First-principles data

At the rev-vdW-DF2 level, cyclo[CH2CH2CH2CH2CH] adsorbed on Ni/Si-terminated NiSi(111) shows a nearest surface Si distance from adsorbate C of 1.91 Å and a maximum C–C bond distance in the adsorbate of 1.56 Å. According to rev-vdW-DF2, CH3CHCH2 on the silicon-terminated (021) surface of C49-phase TiSi2 (lattice parameters a < c < b) has a nearest surface Si distance from adsorbate C of 1.96 Å, a longest C-H bond length in the adsorbate of 1.12 Å and a maximum C–C bond distance in the adsorbate of 1.56 Å. At the rev-vdW-DF2 level, CH2NH adsorbed on Si-terminated IrSi(011) (axes b < a < c) shows a nearest surface Si distance from adsorbate C of 1.96 Å, a nearest surface Si distance from adsorbate N of 1.84 Å, a nearest surface Ir distance from adsorbate N of 2.23 Å, a C–H bond distance in the adsorbate of 1.10 Å, a C–N bond distance in the adsorbate of 1.51 Å and a N–H bond distance in the adsorbate of 1.03 Å. According to r2SCAN+rVV10, CO adsorbed on bare β-Si3N4(0001) (coverage 0.67 per nm², intact) (remark: the surface is metastable, as it has a lower form) has a minimum C-Si distance between adsorbate C and surface Si of 2.17 Å, a minimum O-Si distance between adsorbate O and surface Si of 1.80 Å, a minimum C-N distance between adsorbate C and surface N of 1.33 Å and a largest change in C-O bond length on adsorption of 0.214 Å.